DFT results

Task: estimate the DFT-r2SCAN result for the (100) surface of PbGe(PO4)2 (space group C2/c) (ending in half a plane of Pb over O).
Answer: γ_surf 0.5 J/m²

Q: What does DFT-HSE06 give for the (110) facet of tetragonal Ag2InBS4 (space group No. 82) (outermost layer S, subsurface AgIn, from the bulk band edges)?
A: The EA is 4.1 eV.

Q: What does r2SCAN+rVV10 with HSE06 band edges give for a C substitutional on P in tetragonal AgIn3P2Te2 (space group No. 115)?
A: The trap level Et − Ev (0/-1) is 0.05 eV and the trap depth Ec − Et (0/-1) is 0.68 eV.

Q: What does DFT-r2SCAN give for the (100) facet of tetragonal LaNiCuSi2 (space group No. 129) (outermost layer LaNiCuSi2, subsurface LaNiCuSi2)?
A: The work function φ is 3.8 eV.